Calculated properties

Formula, Space group, Case, Functional, Remark, Atomic spin population (Voronoi partitioning) [electrons]
silicon, -, "substitutional Mo, charge 0, spin 1, about Td symmetry, nucleus: Si with 4 Si at 2.35 to 2.36 Å, 3.89 Å from the atom with the most spin, mean of 12 alike", PBEsol on HSE06 geometries, -, 0.018
4H-SiC, P63mc, "F on C's site next to N on C's site, 4H polytype, charge +1, spin 1/2, on the hexagonal site of C and the quasi-cubic site of C, about C1 symmetry, nucleus: Si with 3 C at 1.86 to 1.90 Å, with the most spin", PBEsol on HSE06 geometries, this charge is never the stable one, 0.321